Simulation summary

Within time-dependent LDA, rhombohedral Ir<sub>2</sub>Pt<sub>7</sub>B (R3m) is found to have a main peak position of the TDDFT energy-loss function of 32.8 eV.